First-principles data

1. 4H-carborundum, beryllium–scandium complex (Be_Si–Sc_Si), 4H polytype, charge -2, spin 1/2, on the hexagonal site of Si and the quasi-cubic site of Si, about Cs symmetry, nucleus: Si with 4 C at 1.86 to 1.89 Å, 4.5 Å from the atom with the most spin, mean of 2 alike: DFT-HSE06 (remark: the isotropic part lacks core polarization) ²⁹Si A-tensor principal component of least magnitude -6.48 MHz, ²⁹Si hyperfine parameter A2 (principal values ordered by magnitude) -6.69 MHz, ²⁹Si principal hyperfine coupling constant of largest magnitude -11.8 MHz